Simulation summary

According to a mean-field microkinetic model on optB88-vdW//rev-vdW-DF2 (worse than guessing on published processes), thermal Mo ALD on Mo(110) (MoO2(acac)2/purge/HCOOH/purge) (doses: 10 Pa for 2 s then 100 Pa for 10 s, with 5 s purges, acac: acetylacetonate) (remark: this model missed its lab check; the model has no sink for the precursor's carbon, so any that stays limits growth; saturation is unsure, as dense layers rebuild the surface; no growth of Mo, with solid MoO2 favoured; that may be false, as this functional puts deposition too far uphill) has a net GPC (Mo, 400 °C) of 0.00 atoms/nm².
At the a mean-field microkinetic model on RPBE//rev-vdW-DF2 (worse than guessing on published processes) level, thermal ALD of Mo3Si on Si-terminated Mo3Si(110) using MoF6, Si2Cl6 and H2 in sequence (doses: 10 Pa for 2 s then 100 Pa for 10 s then 100 Pa for 10 s, with 5 s purges) (remark: this model missed its lab check; saturation is unsure, as dense layers rebuild the surface; no growth of Mo3Si; that may be false, as this functional puts deposition too far uphill; not yet steady) shows a net GPC (Mo, 100 °C) of 0.00 atoms/nm² and a net GPC (Si, 100 °C) of 0.00 atoms/nm².
According to a mean-field microkinetic model on RPBE//rev-vdW-DF2 (worse than guessing on published processes), thermal ALD of MoSi2 on Si-terminated hexagonal MoSi2(10-11) from MoF6, then SiH4, then H2 (doses: 10 Pa for 2 s then 100 Pa for 10 s then 100 Pa for 10 s, with 5 s purges) (remark: this model missed its lab check; some by-products' volatility is assumed; saturation is unsure, as dense layers rebuild the surface; self-limited growth, off the film's composition) has a net GPC (Mo, 200 °C) of 0.19 atoms/nm² and a net GPC (Si, 200 °C) of 0.063 atoms/nm².